Computed values

Crystal  Symmetry  Case  Functional  Remark  Result
MgCu5(10-10) surface  R32  3.9 Å thick  r²SCAN+rVV10  -  DOS within ~0.2 eV of E_F 0.367 states/eV per atom
Cu2Ga2S3Te  C2  Pb substituting for Ga, 1 in 8  TASK  doubtful: the moment doesn't fit the electron count, so bands are partly filled on this k-mesh  net spin magnetization integrated over the cell 0.824 μ_B; highest spin magnetic moment among all atomic sites 0.072 μ_B
Sc8As3SeS4  R-3m  P substitutional on As (PAs), sublattice concentration 1/6  r²SCAN+SOC  doubtful: it includes the strain energy of another functional's geometry  ΔE_sub -0.35 eV
ordered ScSe0.8S0.2  I4/m  -  PBEsol  -  DOS within ~0.4 eV of E_F 0.508 states/eV per atom
TaPt2  -  (001) film, about 10 Å thick  optB86b-vdW  -  calculated electronic band gap 0.00 eV
EuHBr  P4/nmm  Na substitutional on Eu (NaEu), 25% Na substitution  mTASK  -  net spin magnetization integrated over the cell 20 μ_B; highest spin magnetic moment among all atomic sites 6.428 μ_B
In3Ga5As7Sb  P1  -  rev-vdW-DF2  -  calculated E_gap (HOMO-LUMO) 0.000 eV
La2PdAl2(110) surface  C2/m  8.4 Å thick  r2SCAN  -  average nearest-neighbour interatomic distance 2.690 Å; film thickness t from the outermost nuclear positions 7.452 Å; minimum distance between any two atoms 2.439 Å
Cu4Ni  I4/m  -  rev-vdW-DF2  doubtful: it includes the strain energy of another functional's geometry  enthalpy of formation 0.01 eV/atom
CoMnS3(010) surface  P21/m  9.8 Å thick  PBEsol  doubtful  magnetic moment 0.23 μB/atom
Pt3In8Ga  Pm-3m  (111) surface, 11.1 Å film  HSE06  doubtful: it includes the strain energy of another functional's geometry  surface energy per unit area 0.77 J m-2
La2Ir  P-3m1  (10-10) surface, 14.6 Å film  r²SCAN+SOC  -  workfunction 2.54 eV
MoRh5Ga4  P4/mmm  -  r2SCAN  -  enthalpy of formation -0.60 eV/atom
AgBrCl  Cm  two-dimensional crystal, 4-layer stack  optB86b-vdW  doubtful  workfunction 6.41 eV
Au2PdSn(100) surface  I-4m2  6.1 Å thick  r2SCAN  -  average nearest-neighbour interatomic distance 2.821 Å; film thickness t from the outermost nuclear positions 4.359 Å; minimum distance between any two atoms 2.741 Å
TiVN  P21/c  -  SevenNet-l3i5 (machine-learned potential)  -  incompressibility 258 GPa
Pd2In  C2/m  (110) surface, 14.7 Å film  r2SCAN  -  surface energy per unit area 1.46 J m-2
Ta5Ti3C8  R3m  Nb substituting for Ta (site 3 of 5), 20% Nb  HSE06  -  DOS within ~0.4 eV of E_F 0.235 states/eV per atom
Mn3B2(101) surface  P4/mbm  7.7 Å thick  AM05  -  DOS within ~0.2 eV of E_F 0.933 states/eV per atom; spin polarization P close to the Fermi level 13.29 %; highest spin magnetic moment among all atomic sites 3.190 μ_B
TiRu4Si2Ge  Pmmm  -  LAK  -  atomic volume 13.6 Å³/atom
ordered Sr0.5Ca0.5Cu2O3  Pmm2  -  SevenNet-0 (machine-learned potential)  -  Hill-averaged shear modulus G_H 28.31 GPa; Hill Young's modulus E_H 75.46 GPa; frequency of the highest optical mode at Γ in the computed cell 581.5 cm^-1; Hill-averaged Poisson ratio 0.333; longitudinal sound speed in the polycrystalline material 4.743 km/s; speed of sound (shear waves, polycrystal) 2.374 km/s
ordered AlP0.2Sb0.8  R3m  -  HISS  -  average electron effective mass 0.20 m0
Sc2Rh6B(111) surface  Fm-3m  4.6 Å thick  PBEsol  -  DOS within ~0.2 eV of E_F 1.059 states/eV per atom
In6AlP3As4  Cm  -  AM05  -  DOS within ~0.4 eV of E_F 0.433 states/eV per atom
Ti2NbZn3(110) surface  P4/mmm  7.9 Å thick  r2SCAN  -  average nearest-neighbour interatomic distance 2.721 Å; film thickness t from the outermost nuclear positions 5.946 Å; minimum distance between any two atoms 2.710 Å
ordered Ga0.75Al0.25P0.25As0.75(11-20) surface  P3m1  9.9 Å thick  AM05  -  ionization energy 5.12 eV
CaTlTeI  R3m  two-dimensional crystal, 2-layer stack  r²SCAN+rVV10  doubtful  conduction band minimum below the vacuum level 5.22 eV
BaAg2SnTeS2Se  P1  -  PBEsol+D3  doubtful: it includes the strain energy of another functional's geometry  alloy formation enthalpy from the P1 parent compounds BaAg2SnS3Se and BaAg2SnTe3Se 19.34 meV atom⁻¹
MgZn2S3  Pmn21  Sb substituting for S (next to 1 Mg and 3 Zn), 1 in 12  DD-r²SCANH  doubtful  net spin magnetization integrated over the cell 0.499 μ_B; highest spin magnetic moment among all atomic sites 0.245 μ_B
BaMgH4  Cmcm  Bi substituting for Mg, 1 in 8  mBEEF  doubtful: it includes the strain energy of another functional's geometry  ΔE_sub 3.87 eV
KHfO3  C2/c  (001) surface, 8.3 Å film  HSE06  -  calculated lowest direct band-gap energy E_dir 4.536 eV
Ti4TaGe3  C2/c  Al substituting for Ge (next to 2 Ge and 8 Ti), 1 in 12  PBEsol  doubtful: it relaxed to a cell whose proportions differ from the given one's by over 8%  ΔE_sub 0.96 eV